DFT results

vdW-DF run on tetragonal Hf3Nb5Ru4 (space group I4/mmm), uniaxial strain ε = +2% along [001] finished: DOS within ~0.4 eV of E_F = 0.815 states/eV per atom
LDA run on rhombohedral Ta2Mo3Ni (space group R-3m) (remark: doubtful: it includes the strain energy of another functional's geometry) finished: formation energy from the elements = 0.0 eV atom⁻¹
r2SCAN run on rhombohedral BaCaBiAsO6 (space group R3) finished: static ε_r = 33
PBEsol run on tetragonal Cs2TaSCl5 (space group I4mm) finished: minimum optical phonon frequency ω_min at the Γ point (imaginary modes negative) = 44.10 cm-1, direction-averaged optical dielectric constant = 3.332, directionally averaged long-wavelength refractive index = 1.825, optical anisotropy Δn (n_e − n_o) = 0.057
PBEsol run on trigonal Pd9In2Sn (space group P-3m1) finished: bulk elastic modulus = 175 GPa
PET-OMAD-S (machine-learned potential) run on orthorhombic PtZn3 (space group Pmm2) finished: Hill shear modulus = 57.92 GPa, Hill-averaged Young's modulus = 153.2 GPa, ν_VRH = 0.323, aggregate compressional wave velocity V_P = 4.350 km/s, polycrystalline transverse sound velocity = 2.224 km/s, elastic-constant Debye temperature T_D = 308.8 K
LAK run on tetragonal Al3NP2 (space group P-4m2) finished: calculated energy band gap = 1.1 eV
PET-MAD-S 1.6 (machine-learned potential) run on LaPtSb (space group P3m1) (remark: doubtful) finished: formation energy from the elements = -1.3 eV atom⁻¹
MVS run on triclinic TaN2F4 (space group P-1), uniaxial strain ε = -3% along [001] finished: calculated energy band gap = 0.0 eV
r2SCAN50 run on gallium phosphide finished: calculated energy band gap = 4.4 eV [observed: band gap = 2.26 eV (approximate)]
PBEsol run on tetragonal La2Ru2GeSi (space group P4mm) finished: formation energy from the elements = -0.7 eV atom⁻¹
rVV10 run on Zr2TiS2Se4 (space group P-3m1) finished: bulk elastic modulus = 37 GPa